According to r2SCAN, Sc3Ni4Ga2 (C2/m) has an absorptive part of the interband relative permittivity at 0.5 eV of 93, an absorptive part of the interband relative permittivity at 0.75 eV of 52, an absorptive part of the interband relative permittivity at 1 eV of 26, an absorptive part of the interband relative permittivity at 1.25 eV of 19, an absorptive part of the interband relative permittivity at 1.5 eV of 17 and an absorptive part of the interband relative permittivity at 2 eV of 18. According to r2SCAN, SrCa<sub>2</sub>B<sub>18</sub> (P4/mmm, tetragonal) has an absorptive part of the interband relative permittivity at 0.5 eV of 0.00, an absorptive part of the interband relative permittivity at 0.75 eV of 0.00, an absorptive part of the interband relative permittivity at 1 eV of 0.01, an absorptive part of the interband relative permittivity at 1.25 eV of 0.02, an absorptive part of the interband relative permittivity at 1.5 eV of 0.03 and an absorptive part of the interband relative permittivity at 2 eV of 0.15.